Computed values

Crystal	Symmetry	Case	Method	Remark	Result
rhombohedral Al6Si5	R-3c	lattice fixed to that of Al6Ge5	DFT-r2SCAN	-	elastic constant C13 30.66 GPa; elastic constant C33 158.4 GPa; elastic constant C44 44.68 GPa; Poisson's ratio (Hill average) 0.207; longitudinal speed of sound in a polycrystal 7.682 km/s; transverse speed of sound in a polycrystal 4.668 km/s
orthorhombic C12H8O4S4	C2221	+1.2% (001) biaxial strain	rVV10	doubtful	hole mass (harmonic mean over directions) 8.134 m_e